Calculated properties

Ca2OTe in P4/nmm
functional: r2SCAN+rVV10
bulk modulus K: 59 GPa

BiPd2Te3 in #164
functional: r2SCAN
bulk modulus K: 55 GPa

Cu7Au in Fm-3m
functional: r2SCAN+rVV10
bulk modulus K: 169 GPa

Ca2ZnGa3 in #8
functional: r2SCAN
bulk modulus K: 56 GPa

MgZnTeSe in #24
functional: r2SCAN+rVV10
bulk modulus K: 51 GPa

Ba3Sc(BO3)3 in #148
functional: r2SCAN
bulk modulus K: 87 GPa

LaNiZn in #62
functional: r2SCAN
bulk modulus K: 72 GPa

La3Ni4P4O2 in #139
functional: r2SCAN
bulk modulus K: 105 GPa